Calculated properties

Gd,Nb-codoped polar orthorhombic HfO$_{2}$ (Pca2₁) with 3.12% Gd and 3.12% Nb on the cation sites, zero stress, one Hf$_{30}$GdNbO$_{64}$ special quasirandom structure (SQS) / DFT (r2SCAN) / mean static dielectric constant at fixed strain: 22.4 / static relative permittivity ε$_{r}$ along the long axis a at constant strain: 19.8 / κ along b (static, fixed strain): 24.5 / static k value along the polar c axis at fixed strain: 22.9
substitutional Al on the W site in the W(110)/amorphous Al$_{2}$O$_{3}$/W(110) stack with 6.2 extra O atoms per nm², topmost electrode plane facing the oxide at interface 1, 2 O + 6 W ligands, N$_{s}$ = 8.8×10¹³ cm⁻² / DFT (PBEsol) (remark: one site in one model; includes a wider rearrangement of the stack; not checked against measurements) / formation energy at the electrode's Fermi level (against fcc Al and bcc W): -0.72 eV
the gas-phase ion-pair formation e⁻ + RhCp(CO)(NCMe) → RhCp(CO)⁻ + MeCN⁺ + e⁻, NCMe: acetonitrile / r²SCAN-D4//ωB97X-D3(BJ) (remark: not checked against measurements) / thermochemical onset at 0 K: 11.54 eV
amorphous Si$_{36}$N$_{22}$C$_{28}$H$_{54}$ (SiCN:H, [H] = 39 at.%), reaction Si-H + H2S → Si-SH + H2 of one molecule with one Si-H bond, for one reaction site picked to give a low-energy transition state, where H bonded to 1 Si is displaced from Si bonded to 2 H, 1 N and 1 C, breaking a 1.5 Å bond / r²SCAN+rVV10 (remark: this method missed its lab check on reaction energies; the glass is a bond-switching model) / free energy change of the reaction at 25 °C with the by-product evolved as gas and every gaseous species at 1 bar: -0.53 eV / free energy change of the reaction at 400 °C with the by-product evolved as gas and every gaseous species at 1 bar: -0.41 eV / free energy change of the reaction at 900 °C with the by-product evolved as gas and every gaseous species at 1 bar: -0.30 eV
uncovered (111) face of rhodium, C atom (in C6H18N3Sn; bonded to 3 H and N; one of 6 alike) of reacted Sn(NMe2)4 (split into C6H18N3Sn (on Rh) and C2H6N (on Rh)), surface coverage 1.01 nm⁻² / RPBE ΔSCF on r²SCAN+rVV10 geometries (remark: its lab check passed, but had no case like this; other products may be lower) / C 1s core-level binding energy relative to E$_{F}$ (calibrated against one experimental peak): 285.14 eV
oxygen vacancy near the a-HfO$_{2}$/a-In$_{2}$O$_{3}$ interface, at a depth of 6.5 Å in amorphous In$_{2}$O$_{3}$ from interface 1 / HISS (remark: one site in one model; one charge is only metastable; the glass itself may hold the carrier; the same calculation in HSE06 missed its lab check) / Fermi level above the amorphous In$_{2}$O$_{3}$ VBM at which charge states +1 and 0 have equal formation energy: 3.11 eV
CH$_{3}$N(CH$_{2}$)NH$_{2}$ adsorbed on the Ru (0001) facet / r²SCAN+rVV10//rev-vdW-DF2 (remark: the same calculation in rev-vdW-DF2 missed its lab check) / ΔE$_{f}$ (vs. CH$_{4}$(g), NH$_{3}$(g), H$_{2}$(g)): 1.84 eV
two-atom system of uncharged Pd and Hg in free space, lowest-energy spin-unrestricted solution found / scalar-relativistic ωB97M-V (remark: unlike r2SCAN's) / net unpaired electron count at an internuclear distance of 0.5 Å: 2 / net unpaired electron count at an internuclear distance of 1 Å: 0.00
zincblende Ga$_{0.75}$Sc$_{0.25}$N with 16.7% La cation substitution, zero stress, one Ga$_{28}$Sc$_{12}$La$_{8}$N$_{48}$ special quasirandom structure (SQS) / DFT (LDA) (remark: not checked against measurements) / energy difference from the wurtzite phase, E − E$_{wurtzite}$: 44.0 meV per formula unit
Si-doped wurtzite GaN with Si on 6.25% of cation sites and charge-compensating vacancies on 2.08% of cation sites, zero stress, one Ga$_{44}$Si$_{3}$N$_{48}$ special quasirandom structure (SQS) / r²SCAN+rVV10 / average Born dynamical charge of Ga transverse to the c axis: 2.64 e / mean c-axis Born effective charge of Ga: 2.77 e / average Born dynamical charge of Si transverse to the c axis: 3.15 e / mean c-axis Born effective charge of Si: 3.18 e / average Born dynamical charge of N transverse to the c axis: -2.62 e / mean c-axis Born effective charge of N: -2.74 e
SiHF + I⁻ channel of DEA to gaseous SiHFI / ωB97M-V//ωB97X-D3(BJ) (remark: not checked against measurements) / thermochemical onset at 0 K: -1.23 eV
near-interface V_O for SiO$_{2}$ on the polar c-plane faces of 4H-SiC, 5.2 Å into the amorphous SiO2 from interface 1, the Si face, (0001), of 4H-SiC against SiO2, total charge 0, reaction: Si-Si + H2O → Si-OH + H-Si / r²SCAN + harmonic transition-state theory (remark: one path at one site in one model; only H's modes are counted, with one too many at the saddle; no tunnelling; not checked against measurements) / KIE (k$_{H}$/k$_{D}$) of the forward reaction at 125 °C: 2.3 / KIE (k$_{H}$/k$_{D}$) of the forward reaction at 400 °C: 1.5 / hydrogen/deuterium rate ratio of the back reaction at 125 °C: 1.2 / hydrogen/deuterium rate ratio of the back reaction at 400 °C: 1.0
periodic (111) heterostructure of alternating B1-phase MgO and BeO layers, 4 and 2 cation planes in turn, stress-free, space group Cm, pseudocubic axes a ≤ b ≤ c, single domain at 0 K and fixed strain / DFT (PBEsol) (remark: not checked against measurements; the rock-salt cell is partly reconstructed; functionals give different space groups; r2SCAN+rVV10 misses the rise in permittivity seen in real (Be,Mg)O films) / mean static dielectric constant ε$_{0}$: 10.9 / ε$_{⊥}$(ω = 0) normal to the layers: 10.2 / static dielectric constant along a: 10.2 / total (electronic + ionic) dielectric constant along b: 10.4 / static k value in the c direction: 12.0
amorphous In-Ga-Zn oxide (In:Ga:Zn = 2:1:2), Ga atom (neighbours O at 1.81, 1.85, 1.90 and 1.93 Å; nearest metal Zn at 3.09 Å; 4.44 Å from the defect) at an O vacancy (charge +1; the missing O was bonded to 2 Ga and 1 Zn; nearest metals Ga at 1.6 Å, Zn at 2.2 Å, Ga at 2.7 Å, Zn at 2.9 Å and Ga at 3.4 Å) / LAK on r²SCAN geometries (remark: not checked against measurements; a learned potential made the glass; the isotropic part lacks core polarization; this form is never the stable one in HSE06) / isotropic average Tr(A)/3 of the ⁶⁹Ga hyperfine tensor: 82.7 MHz / ⁶⁹Ga hyperfine tensor principal component with the smallest absolute value: 78.8 MHz / intermediate-magnitude principal component of the gallium-69 hyperfine interaction: 79.6 MHz / ⁶⁹Ga HFC tensor principal value of greatest magnitude: 89.5 MHz
SiFI3 adsorbed on Si-terminated tetragonal MoSi2(112) / optB88-vdW//rev-vdW-DF2 (remark: the same calculation in rev-vdW-DF2 missed its lab check on binding energies; an adsorbate has partly split) / Gibbs free energy change on adsorption (harmonic) at 200 °C and 10 Pa: -0.70 eV / Gibbs free energy change on adsorption (harmonic) at 300 °C and 10 Pa: -0.45 eV / Gibbs free energy change on adsorption (harmonic) at 400 °C and 10 Pa: -0.21 eV
interstitial H near the interface of amorphous Al2O3 on β-Ga2O3(-201), 5.3 Å into the amorphous Al2O3 from interface 1, bonded to 1 O at charge +1, bonded to 2 Al at charge -1, Fermi level at the VBM of β-Ga2O3, against H2 molecules / DFT (r2SCAN) (remark: one site in one model; not checked against measurements) / defect formation energy in charge state +1: -3.08 eV / defect formation energy in charge state 0: 2.44 eV / defect formation energy in charge state -1: 4.10 eV
zinc-blende gallium(III) arsenide, antimony at the gallium position ($\mathrm{Sb_{Ga}}$), net charge: +1, unpaired electrons: 1, free-carrier scattering omitted / PBEsol (partly with r²SCAN force constants) + T-matrix and Boltzmann transport (remark: the same calculation in r2SCAN missed its lab check on dopants that give free carriers; the defect's scattering is probably a little low; leaves out scattering by the defect's spin or reorientation; from a small supercell, whose images affect the defect strongly) / defect density threshold for 10% suppression of κ$_{ph}$ at T = 300 K: 4.4e+18 per cm³ / defect density threshold for 50% suppression of κ$_{ph}$ at T = 300 K: 1.1e+20 per cm³
Mo(110) surface with a 1/2 ML (2×1) oxygen overlayer in threefold sites, surface Mo atom (bonded to O and 10 Mo, and to O of the adsorbate; 1.1 Å below the adsorbate-free surface's top heavy atom; one of 2 alike) beside intact adsorbed OH, surface coverage 0.89 nm⁻² / r²SCAN on r²SCAN+rVV10 geometries / Bader effective charge of molybdenum in the ground state: 0.55 e / Bader charge on Mo in the core-hole state, including the charge of the hole: 0.11 e / range of initial-state Mo 3d5/2 core-level shifts among like atoms (max − min): 0.05 eV
layered hexagonal (held flat) GaN with Mg on 8.33% of the cation sites and Si on 8.33% of the cation sites, stress-free, one quasi-random Ga40Mg4Si4N48 cell / DFT (LDA) (remark: not checked against measurements) / energy difference from the wurtzite phase, E − E$_{wurtzite}$: 428.1 meV per formula unit
silicon (100) surface, 2×1 dimer reconstruction, with one hydrogen atom on each dimer atom, reaction Si-H* + PH2(tBu) → Si-PH(tBu)* + H2 (PH2(tBu) = (tert-butyl)phosphine), surface cell area 1.18 nm², p = 10 Pa / transition-state theory on rev-vdW-DF2//r²SCAN+rVV10 (remark: this method missed its lab check on sticking probabilities; with estimated vibrations) / lg(k/s⁻¹) for the reaction starting from the adsorbed state, 250 °C: -4.5
ClF$_{3}$ on amorphous SiO$_{2}$ with 4.1 Si-CH$_{3}$ groups/nm², molecular adsorption, coverage 0.69 nm⁻² / HSE06-D3//r²SCAN+rVV10 (remark: not checked against measurements; one small patch, and a learned potential made the glass; at best metastable, as a reacted form is lower in r2SCAN+rVV10) / E$_{ads}$ (negative for stable adsorption): -0.43 eV
In-Ga-O in the amorphous phase (In:Ga at. ratio 1:1), O atom (bonded to 2 In and 1 Ga; 3.75 Å from the defect) at an O vacancy holding one H (charge -1; as H on metal; the missing O was bonded to 3 In; nearest metals In at 1.7 Å, In at 1.9 Å, In at 2.4 Å, Ga at 3.4 Å and In at 3.4 Å) / LAK on r²SCAN geometries (remark: such values missed their lab check; a learned potential made the glass; metals trap two of the electrons, and in HSE06 such forms are almost never as stable as charge +1) / oxygen-17 quadrupolar coupling C_Q: 3.13 MHz
clean (001)-oriented C54 TiSi$_{2}$ surface, F atom (in C4F5; bonded to C; F-C 1.36 Å; one of 4 alike) of reacted octafluorocyclobutane (split into F (on Ti), C4F5 (on Ti) and 2 × F (on Si and Ti)), surface coverage 0.64 nm⁻² / r²SCAN+rVV10 (remark: the thin slab distorts; the surface is metastable, as it has a lower form; other products may be lower) / vertical offset Δz from the highest non-H atom of the pre-adsorption surface: 3.3 angstrom
adsorbed RuO$_{2}$ on Al-terminated RuAl(100) / r²SCAN+rVV10//rev-vdW-DF2 (remark: the same calculation in rev-vdW-DF2 missed its lab check) / adsorption energy (negative values indicate binding): -6.80 eV / formation energy with Ru(s), H$_{2}$O(g) and H$_{2}$(g) as reference states: -0.30 eV